Computed values

Q: What does HSE give for Ba2ZrTiO6 in Amm2 (+1.5% biaxial strain in the (001) plane)?
A: The calculated smallest direct gap is 4.628 eV.

Q: What does PET-MAD-S 1.6 (machine-learned potential) give for trigonal C4 Pd1 Pt1 Rb4 in P$\bar{3}$m1 ((0001) plane strained biaxially by -1.5%)?
A: The lowest optical phonon at the zone centre (negative if imaginary) is 42.56 cm⁻¹.

Q: What does GGA-PBEsol give for rutile magnesium fluoride?
A: The lowest optical phonon at the zone centre (negative if imaginary) is 83.33 cm⁻¹.

Task: estimate the GGA-PBEsol result for tetragonal As1 Ba1 Mn1 P1 in I4/mmm ((110) plane strained biaxially by +0.8%).
Answer: volume 22 Å³ per atom

Task: estimate the GGA-PBE result for tetragonal Au1 In1 in P4/mmm (initial space group Cmmm).
Answer: bulk modulus 69 GPa

Task: estimate the PBE0 result for theta-alumina (uniaxial strain ∥ [010]: +1%).
Answer: calculated smallest direct gap 7.229 eV
Measurements on unstrained Al2O3 (α, R-3c) find a band gap of 8.7 eV (single crystal).

Task: estimate the MACE-MPA-0 (machine-learned potential) result for tetragonal Cu1 P2 Sn1 in I$\bar{4}$2d.
Answer: volume 22 Å³ per atom

Task: estimate the r²SCAN+rVV10 result for rhombohedral C1 Hf3 N4 V2 in R$\bar{3}$m (remark: doubtful: it includes the strain energy of another functional's geometry).
Answer: formation energy -1.6 eV per atom